DFT results

[MS-B86bl] HfZrSe3Te (Pm): D(E) averaged from about 0.2 eV below to about 0.2 eV above EF = 0.065 states/eV per atom
[MACE-MPA-0 (machine-learned potential)] cubic RhFeReGe (#216): E_form = 0.3 eV per atom
[DFT (PBEsol)] CaAl2As2 (P63/mmc): K0 = 62 GPa
[TM] trigonal VTa2Hf3N6 (#156) (remark: doubtful): D(E) averaged from about 0.4 eV below to about 0.4 eV above EF = 0.354 states/eV per atom